Computed values

L21 Cu₂ZnAl in Fm-3m was studied in DFT (r2SCAN), where its bare Drude plasma energy equals 8.54 eV, its lowest plasmon energy ħω_pl equals 1.59 eV, its transparency window width above the plasmon energy equals 0.00 eV, its solar absorptance α_s (opaque) equals 29 %, its visible transmittance T_vis at a film thickness of 10 nm equals 15 % and its average interband contribution to Im(ε) in the 800–2500 nm range equals 0.46.